We ran PBEsol on Rb2Cu2STe in Amm2 (remark: doubtful) and found that its hole effective mass (harmonic mean over directions) is 0.534 mₑ.

We ran mBJ on Li4Sn2S5O in Cm and found that its hole effective mass (harmonic mean over directions) is 1.269 mₑ.

We ran optB86b-vdW on Ne in Fm-3m (pressurized to 4.5 GPa) (remark: doubtful) and found that its hole effective mass (harmonic mean over directions) is 3.594 mₑ.

We ran PBEsol on Na2ZnBr4 in Cmmm (+2% equibiaxial strain in (001), other strain components zero) (remark: doubtful) and found that its hole effective mass (harmonic mean over directions) is 1.146 mₑ.

We ran MS1 on C2H6Mg in P2_1/c and found that its hole effective mass (harmonic mean over directions) is 2.732 mₑ.

We ran PBEsol on YScTl2Se4 in P1 and found that its hole effective mass (harmonic mean over directions) is 0.218 mₑ and its energy difference ΔE with respect to the P2/m ordered configuration is -2.424 meV atom⁻¹.

We ran PBEsol on CdAlCl5 in Immm and found that its hole effective mass (harmonic mean over directions) is 1.827 mₑ.

We ran r2SCAN+D3(BJ) on As4Se2S3 in C2/c (-2.4% uniaxial deformation along [100]) (remark: doubtful) and found that its hole effective mass (harmonic mean over directions) is 0.418 mₑ.

We ran LDA on Li3VO4 in P2/c (-2% uniaxial deformation along [010]) and found that its hole effective mass (harmonic mean over directions) is 1.399 mₑ.

We ran MN15-L on BeHgPbSe4 in I-4 and found that its hole effective mass (harmonic mean over directions) is 0.199 mₑ.

When C3BrN in P2_1/m is calculated with r2SCAN+D3(BJ), the hole effective mass (harmonic mean over directions) is 1.418 mₑ.

We ran r2SCAN on ordered RbSr0.5Ca0.5As0.5P0.5 in Pm (-1.5% uniaxial deformation along [100]) and found that its hole effective mass (harmonic mean over directions) is 1.070 mₑ, its E_strain is 0.725 meV atom⁻¹ and its σ (uniaxial, tension positive) is -0.404 GPa.

When ordered In0.5Ga0.5BN2 in P3m1 is calculated with vdW-DF, the hole effective mass (harmonic mean over directions) is 0.539 mₑ.

When KTlO in C2/m (-0.8% uniaxial deformation along [100]) is calculated with PBEsol, the hole effective mass (harmonic mean over directions) is 1.534 mₑ.

When CBrN in R3m is calculated with MS-B86bl, the hole effective mass (harmonic mean over directions) is 1.996 mₑ.

When HgZn5S4Te2 in R3 is calculated with r2SCAN, the hole effective mass (harmonic mean over directions) is 0.338 mₑ.